First-principles data

Task: estimate the r2SCAN meta-GGA result for La3Th in Pm-3m.
Answer: calculated density 7.69 g/cm3, decomposition energy (negative if stable) 60 meV per atom, E_coh per atom 4.38 eV per atom and density of states at the Fermi energy 1.89 per eV per atom

Q: What does r2SCAN meta-GGA give for Cs2F6Pb in Fm-3m?
A: The ω_max(Γ) without LO-TO splitting is 504 cm⁻¹, the wavenumber of the most intense infrared absorption band is 483 cm⁻¹, the fraction of the total IR intensity in the strongest line is 47 %, the integrated intensity of the strongest infrared band is 525 km/mol per formula unit and the ΣI_IR/V (all modes) is 5.70 km/mol per Å³.

Task: estimate the r2SCAN meta-GGA result for MoO2 (molybdenum dioxide) in I4_1/amd.
Answer: calculated density 6.62 g/cm3, E_coh per atom 5.69 eV per atom and density of states at the Fermi energy 0.334 per eV per atom
In experiments on MoO2 (P21/c), the density is 6470 kg/m³ (298 K) and the cohesive energy is 6.03 eV per atom (heats of formation).

Task: estimate the r2SCAN+rVV10 result for BiSn in Fm-3m.
Answer: atomic volume 30.9 Å³/atom

Task: estimate the the Bethe-Salpeter equation (on r2SCAN's bands) result for HfK2Se3 in P-31m (gap: G0W0).
Answer: BSE binding energy of the lowest singlet exciton 0.424 eV, energy difference ΔE between the lowest bright exciton and the lowest singlet state 0.000 meV, splitting between the lowest singlet and the first non-dark singlet 0.000 meV, total oscillator strength per unit volume of the lowest-energy bright exciton 2.01 per nm³, first bright exciton's oscillator strength in its most strongly absorbed polarisation 3.0 per nm³ and singlet–triplet exchange splitting of the lowest exciton 76.6 meV

Task: estimate the r2SCAN+D4 result for AgNO3·H2O in C2.
Answer: decomposition energy (negative if stable) 21 meV per atom

Q: What does r2SCAN meta-GGA give for BaIn4 in I4/mmm?
A: The ρ(300 K) is 28.3 micro-ohm cm.

Q: What does r2SCAN meta-GGA give for Be3CuNiZn in R3m?
A: The calculated energy gap is 0.00 eV.

Task: estimate the DFT (PBEsol) result for BaCaPd in I4mm.
Answer: E_form -0.38 eV per atom

Q: What does DFT (PBEsol) give for BBe3F16K4Li3 in P-43n?
A: The net magnetization is 0.00 μ_B/atom.

Task: estimate the r2SCAN+rVV10, averaged at 300 K result for PbSe4Sr3 in I4/mmm.
Answer: mean hole effective mass mh* 0.29 m_0

Task: estimate the r2SCAN meta-GGA result for La4PtZn in Pmn21.
Answer: ρ(300 K) 215.3 micro-ohm cm

Q: What does G0W0 from r2SCAN give for Na2TiS3 in C2/m?
A: The min. Eg^dir (G0W0, r2SCAN start) is 2.38 eV and the Eg,dir − Eg (G0W0 on r2SCAN) is 0.20 eV.

Q: What does r2SCAN meta-GGA give for Br3CsSi in R3m?
A: The calculated direct gap Eg^dir is 1.50 eV.

Q: What does r2SCAN+rVV10 give for As4N3O6Tl in P6/mmm?
A: The calculated density is 4.73 g/cm3, the decomposition energy (negative if stable) is 114 meV per atom and the E_coh per atom is 4.14 eV per atom.

Task: estimate the DFT (PBEsol) result for YTe (yttrium monotelluride) in Pm-3m.
Answer: E_form -1.27 eV per atom

Task: estimate the r2SCAN meta-GGA result for Cd2La in P6/mmm.
Answer: calculated density 7.51 g/cm3, decomposition energy (negative if stable) -39 meV per atom and density of states at the Fermi energy 0.76 per eV per atom

Q: What does HSE06 hybrid DFT give for KY2CuS4 in Cmcm?
A: The net magnetization is 0.00 μ_B/atom.

Q: What does r2SCAN meta-GGA give for CsHf2O6Sc in Imm2?
A: The E_form is -3.47 eV per atom.

Task: estimate the r2SCAN+rVV10 result for AgBi2ClS3 in P2_1/m (remark: without LO-TO splitting).
Answer: highest phonon wavenumber at q = 0 (without LO–TO splitting) 301 cm⁻¹

Task: estimate the r2SCAN meta-GGA result for GaLiZn in Pnma.
Answer: hyperbolic window width ΔE 0.00 eV, chroma √(a*² + b*²) 6, CIELAB lightness 82, a* (CIE 1976 L*a*b*) 0.00, b* -6 and smallest principal value of ħω_p 4.94 eV

Task: estimate the r2SCAN meta-GGA result for ClLuO3Zr in P4/nmm.
Answer: ion-clamped dielectric constant 4.41

Q: What does r2SCAN+rVV10 give for KAuF4 in I4/mcm?
A: The largest Brillouin scattering figure of merit n⁷p²/ρv is 161 10⁻⁹ m² s/kg, the pressure coefficient of the mean refractive index is 13.63 10⁻³ per GPa, the largest stress-optical coefficient is 25.5 per TPa and the highest AO figure of merit for longitudinal acoustic waves is 14.29 10⁻¹⁵ s³/kg.

Task: estimate the r2SCAN meta-GGA result for FeLa2O6Pd in C2/m.
Answer: conduction-band effective mass 0.77 m_0